Pt4ZnGaSi (P4/mmm) / PBEsol / mean atomic volume: 14.7 A^3/atom